DFT results

r2SCAN ΔSCF on r2SCAN+rVV10 geometries run on bare (110) surface of rutile TiO₂, C atom (in C2H6N; bonded to 3 H and N; one of 2 alike) of the adsorbed product of the step Hf(NMe2)4 → Hf(NMe2)3* + NMe2*, surface coverage 0.87 nm⁻² (remark: not checked against measurements; the product may have lower forms) finished: C 1s core-level shift (CLS) vs. C bonded to 3 H and N in gas-phase TDMAH, averaged over 8 such atoms = 0.31 eV, initial-state part of the C 1s shift relative to C bonded to 3 H and N in gaseous Hf(NMe2)4, a mean over 8 such atoms = 1.67 eV, ΔEFS(C 1s) vs. ⟨C(3 H, N)⟩ over 8 atoms in Hf(NMe2)4(g) = -1.36 eV
HSE06 on r2SCAN+rVV10 geometries run on tetragonal (P42/nmc) Hf0.5Zr0.5O2 with La on 12.5% of the cation sites and W on 6.25% of the cation sites, stress-free, one quasi-random Hf13Zr13La4W2O64 cell (remark: not checked against measurements; the tetragonal cell is distorted, and is tetragonal only on average) finished: shift of the highest occupied level from its position in the polar Pca2_1 phase, using anion alignment = -0.06 eV, ΔEC relative to the polar Pca21 phase (aligned at the anions) = 0.41 eV
r2SCAN meta-GGA run on zircon (ZrSiO₄), point defect P_Si, total spin moment of 0 μB in the +1 charge state and 1 μB in the 0 charge state (remark: one charge is never the lowest (negative U); such values missed their lab check) finished: lattice relaxation energy in charge state +1, starting from the relaxed structure of charge state 0 = 0.37 eV, Huang–Rhys factor on the q = +1 potential energy surface, starting from the q = 0 structure = 4.4, energy of the effective phonon mode at charge +1, 1D configuration coordinate for the +1/0 transition = 58 meV, energy of the effective phonon mode at charge 0, 1D configuration coordinate for the +1/0 transition = 41 meV, FWHM at 0 K of the luminescence from hole capture by a centre of charge 0 = 0.44 eV
harmonic transition-state theory on RPBE//rev-vdW-DF2 run on elementary step CCHCHCC* → CHCHCC* + C* on RuAl(110) with mixed Al/Ru termination finished: log10 kf(200 °C) in s⁻¹ = -0.9, log10 kf(300 °C) in s⁻¹ = 1.6, log10 kf(400 °C) in s⁻¹ = 3.4, log10 of the site-normalized backward rate constant in s⁻¹ at unit coverages, 300 °C = 2.6